Computed values

When an In atom (bonded to 4 O and 1 H; to 5 O without the defect; 2.07 Å from the defect) at an O vacancy holding two H (charge +2; as one H on metal and a hydroxyl; the missing O was bonded to 1 In, 1 Ga and 1 Zn; nearest metals Ga at 1.8 Å, In at 2.1 Å, Zn at 2.6 Å, Ga at 3.1 Å and Zn at 3.8 Å) in amorphous InGaZnO4 of low density (4.75 g/cm³) is calculated with LAK on r2SCAN geometries (remark: such values missed their lab check, which had only other elements; a learned potential made the glass), the ¹¹⁵In NQCC (C_Q) is 175 MHz.